First-principles data

* Al3GaSb2Bi2 in C2: HSE06 hybrid DFT (remark: doubtful: it includes the strain energy of another functional's geometry) excess enthalpy over a mechanical mixture of I-42d Ga2SbBi and I-42d Al2SbBi 3.718 meV atom⁻¹